With r2SCAN+rVV10, we obtain for a gain peak (mostly the O-H stretch of hydrogen-bonded OH bonded to Si) in the infrared difference spectrum (after less before, reacting groups only, field normal to the surface, 20 cm-1 line width) of the step O-SiMe3* + HfCl4 → O-HfCl3* + SiMe3Cl (earlier: SiMe3(NMe2) binds at O-H and loses NMe2 as HNMe2) on α-cristobalite SiO2(101) with 4.9 single silanols per nm² (1.6 nm² cell) (remark: not checked against measurements; the product may have lower forms) an integrated absorption intensity A gained per cell, as for one IR line of equal height of 110 km/mol.